Simulation summary

WCu2Ni (P4/mmm, no. 123) by DFT-r2SCAN (remark: without LO-TO splitting) -> top zone-centre optical mode 227 cm⁻¹
MgZn2Te3 (C2221, no. 20) by DFT-r2SCAN -> theoretical bandgap energy 2.09 eV